Computed values

DFT (r2SCAN) run on amorphous 4:1:1 indium-gallium-zinc oxide, Ga atom (bonded to 4 O; 3.49 Å from the defect) at interstitial H (charge -1; as a hydroxyl; nearest metals Zn at 2.3 Å, In at 2.6 Å, In at 2.6 Å, Zn at 2.9 Å and In at 3.0 Å) (remark: such values missed their lab check; a learned potential made the glass; it may ionize in a larger cell; metals trap two of the electrons, and in HSE06 such forms are almost never as stable as charge +1) finished: quadrupole coupling C_Q of ⁷¹Ga = -5.8 MHz, field-gradient asymmetry η = 0.89
DD-r2SCAN run on GaInO4Zn (P2/m, no. 10), vacancy-gallium pair (V_In–Ga_Zn), ordered cation arrangement, at the In site with 6 O nearest neighbours, mean distance 2.19 Å, net magnetization 1 μB in charge state -1 and 0 μB in charge state -2 (remark: such barriers missed their lab check, and real ones can be far lower) finished: classical capture barrier from the configuration-coordinate curves (electron capture at charge -1) = 0.12 eV, Marcus capture barrier (electron capture at charge -1) = 0.16 eV, Marcus capture barrier (hole capture at charge -2) = 0.10 eV
rev-vdW-DF2 on r2SCAN+rVV10 geometries run on GeO2 (amorphous), one H2 molecule (remark: not checked against measurements; a learned potential made the glass; in some cells one of the path's saddles is unconfirmed, so the barrier may be too low, or the top is approximate, as no saddle converged) finished: barrier to permeation (highest point of the easiest path through the glass, relative to the free gas, median over 5 cells) = 0.28 eV, barrier to diffusion (highest point of the easiest path through the glass, relative to the lowest site, median over 5 cells) = 0.41 eV
hybrid DFT (HSE06) run on an O vacancy with added H near the interface of amorphous HfO2 on amorphous SiO2, 2.0 Å into the amorphous HfO2 from interface 1 (remark: one site in one model; this method missed its lab check) finished: isotropic Hf-177 hyperfine coupling of the atom with the most spin (charge state 0) = 272.4 MHz
r2SCAN+rVV10 run on β-Si3N4(0001) with 6.0 Si-H and 6.0 NH per nm², etch step (*N)2(*NH)SiH + HF(g) + HF(g) → (*N)(*NH)SiHF + *NH + HF(g) (HF breaking the Si-N back bond (to *N), with a second HF as the proton's relay), 1.50 nm² cell finished: highest occupied level of the slab (before the step, relative to vacuum) = -5.15 eV, lowest unoccupied level of the slab (before the step, relative to vacuum) = -0.63 eV, highest occupied level of the slab (after the step, with any gaseous product gone, relative to vacuum) = -5.21 eV, lowest unoccupied level of the slab (after the step, with any gaseous product gone, relative to vacuum) = -0.65 eV
r2SCAN-D4/SMD//B3LYP-D4 run on Si-N bond breaking by H2O (H3PO4-assisted, aqueous, Si3N4 cluster model Si(OH)3-NHSi(NH2)3), 3 extra explicit H2O, [etchant] = 1 M, associative pathway (remark: this method missed its lab check; in ωB97M-V/SMD it lies below a neighboring minimum, so is no barrier from that side) finished: Gibbs energy of the second transition state relative to the separated reactants (H transfer, 25 °C) = 22.6 kJ/mol
r2SCAN+rVV10 run on clean (0001) surface of hexagonal La2O3, Xe atom (bonded to La of the surface) of reacted XeF2 (split into Xe (on La) and 2 × F (on La)), 0.83 nm⁻² coverage (remark: other products may be lower) finished: bond length Xe-La (to the surface) = 3.76 Å, height above the adsorbate-free surface's top heavy atom = 2.8 Å
r2SCAN+rVV10 run on 6-atom Mn cluster on bare CoSi2(111), ending in a Si-Co-Si trilayer, best structure from the search, no reaction with the substrate (remark: this method missed its lab check; a larger cell may hold a lower, longer shape; the flat form isn't level) finished: binding energy per atom against isolated adatoms (positive if bound) = -0.83 eV, energy to detach one atom as an isolated adatom = -0.75 eV, binding energy per atom against free atoms (positive if bound) = 3.72 eV, energy to split into adsorbed clusters of 4 and 2 atoms = -0.97 eV
G0W0@ωB97X-D3(BJ)//ωB97X-D3(BJ) run on gaseous ZnEt(NHtBu), name: (tert-butylamido)(ethyl)zinc (remark: not checked against measurements) finished: binding energy of occupied level 20 (counted from the highest, with levels of like energy grouped) = 16.6 eV, binding energy of occupied level 21 (counted from the highest, with levels of like energy grouped) = 18.1 eV, binding energy of occupied level 22 (counted from the highest, with levels of like energy grouped) = 19.9 eV, binding energy of occupied level 23 (counted from the highest, with levels of like energy grouped) = 22.2 eV, binding energy of occupied level 24 (counted from the highest, with levels of like energy grouped) = 23.6 eV, binding energy of occupied level 25 (counted from the highest, with levels of like energy grouped) = 26.8 eV
r2SCAN+rVV10 run on a free-standing (101) film of 3 cation layers cut from tetragonal (P42/nmc) Hf0.5Zr0.5O2, indexed on a 3.6 × 3.6 × 5.2 Å cell, Hf and Zr in alternate planes, in-plane lattice relaxed, with areas as cut, bare (remark: not checked against measurements; the k-mesh can miss a band edge) finished: electron affinity (from the bulk band edge, face with the higher vacuum level) = 2.78 eV, electron affinity (from the bulk band edge, face with the lower vacuum level) = 2.75 eV
optB88-vdW//rev-vdW-DF2 run on elementary step IrCl3* → IrCl2* + Cl* on the I-precovered (8.3 per nm²) Si-terminated IrSi(011) surface, axes b < a < c, slab cell with a surface area of 1.57 nm² (remark: the same calculation in rev-vdW-DF2 missed its lab check on clean surfaces' barriers; the layer rearranges into a higher form than its reference, and a lower one may exist; it may split as it lands; only an estimate, as no saddle converged) finished: activation barrier from the adsorbed reactant = 0.22 eV
DFT (r2SCAN) run on amorphous Ga-Zn-O with Ga:Zn = 5:1, Ga atom (with a share of the trapped electrons; neighbours O at 1.87, 1.94, 1.95 and 2.03 Å; nearest metal Ga at 2.47 Å; 4.9 Å from the defect) at interstitial H (charge -1; as a hydroxyl; nearest metals Ga at 2.3 Å, Zn at 2.4 Å, Ga at 2.6 Å, Ga at 3.1 Å and Zn at 3.2 Å) (remark: not checked against measurements; a learned potential made the glass; metals trap two of the electrons; without the cell's charged background, about 0.2 eV higher per unit of positive charge; with the core hole its sign may differ) finished: initial-state Ga 1s binding-energy shift (relative to its element's mean in the defect-free film) = -0.57 eV, initial-state Ga 1s binding-energy shift (relative to the same atom without the defect) = -0.16 eV
B3LYP-D4/C-PCM run on the intermediate in the aqueous oxidation of the Si-Si bond of SiH-Si at a corner of a ten-atom cage cut from silicon and capped with H, as on a (111) face (a cluster model of silicon) by H2O2 with NH3, 3 further explicit waters, etchant at 1 mol/L, its parts already together, multistep oxidation; at this point: with the bond whole finished: Si-Si distance (bond to the leaving group) = 2.367 Å
DFT (r2SCAN) run on amorphous In-Zn-O with In:Zn = 1:2, O atom (bonded to 1 In and 3 Zn; 3.40 Å from the defect) at an O vacancy (charge +2; the missing O was bonded to 2 In and 2 Zn; nearest metals Zn at 2.2 Å, Zn at 2.7 Å, In at 2.8 Å, In at 3.0 Å and Zn at 3.1 Å) (remark: such values missed their lab check; a learned potential made the glass) finished: quadrupole coupling C_Q of ¹⁷O = -3.00 MHz, field-gradient asymmetry η = 0.38
DFT (r2SCAN) run on cubic O3Y2, oxygen-zirconium pair (O_i–Zr_Y), charge -1, on the Y site with 6 O at 2.25 to 2.33 Å, atom: Y with 7 O at 2.25 to 2.45 Å, 2.3 Å from the defect finished: Bader charge of Y (ground state) = 2.22 e, change in the Bader charge of Y (from the perfect crystal) = 0.02 e
DFT (r2SCAN) run on monoclinic HfO2 (P21/c), Ca on Hf's site next to N on O's site, charge +3, at a 3-fold site of O, C1 symmetry, local vibrational mode: the 2nd highest of 2 (remark: its lab check passed, but had no case like this; the structure may be metastable in r2SCAN; may lie within the host's longitudinal optical band) finished: isotope shift of the harmonic wavenumber (¹⁵N in place of ¹⁴N at the defect's N) = -17.1 cm-1